DFT results

- corundum (Al2O3), Ge–N complex (GeAl–NO), global-minimum configuration found for each charge state: hybrid DFT (HSE06) (remark: not checked against measurements) lowest principal value of the force dipole tensor at defect charge q = 0 (positive when it dilates the crystal) 4.4 eV, intermediate principal elastic dipole component, charge 0 (sign convention: positive = expansive) 5.1 eV, largest principal value of the elastic dipole tensor in charge state 0 (positive for lattice expansion) 6.6 eV
- bare bixbyite Y2O3(111), Cl atom (in Cl3Hf; bonded to Hf, and to Y of the surface; one of 2 alike) of reacted HfCl4 (split into Cl3Hf (on O and Y) and Cl (on Y)), coverage 0.52 per nm²: PBEsol ΔSCF on r²SCAN+rVV10 geometries (remark: not checked against measurements; other products may be lower) Cl 2p3/2 binding energy shift relative to Cl bonded to Hf in gas-phase HfCl4 -3.25 eV
- H-terminated Si(110) with one H per top-layer Si atom, etch step OH(g) → OH (on the site's own Si and its neighbour Si), with the surface's Si-Si parted (the first reaction of OH• near the Si-Si back bond of (*Si)(*SiH)2Si(OH)), 1.25 nm² supercell: HSE06-D3(BJ)//r²SCAN+rVV10 with a ωB97M-V cluster correction (remark: r2SCAN+rVV10 missed its lab check on barriers; a barrierless path may exist; a lower path may exist; another bond may react more easily; semilocal DFT tends to lower or remove radicals' barriers) transition-state energy relative to the initial state of the path 0.14 eV, transition state energy with respect to the separated reactants -1.83 eV, E_b,rev 0.16 eV
- amorphous Ga-Zn oxide (Ga:Zn = 2:1), O atom (bonded to 1 Ga and 2 Zn; 3.27 Å from the defect) at an O vacancy (charge 0; the missing O was bonded to 3 Ga; nearest metals Ga at 1.5 Å, Ga at 1.9 Å, Ga at 2.2 Å, Ga at 3.1 Å and Zn at 3.4 Å): DFT (r2SCAN) (remark: not checked against measurements; a learned potential made the glass; includes a lasting rearrangement of the glass; with the core hole its sign may differ) O 1s BE shift (initial state only) vs. mean O BE of the defect-free film -0.16 eV, initial-state O 1s core-level binding energy shift relative to the same atom in the defect-free structure 0.23 eV